[DFT-PBEsol] Ag2 Li1 Mg1 [P4/mmm] (remark: doubtful: it includes the strain energy of another functional's geometry): energy relative to the composition-weighted average of MgAg and LiAg in their Pm-3m forms = 4.041 meV per atom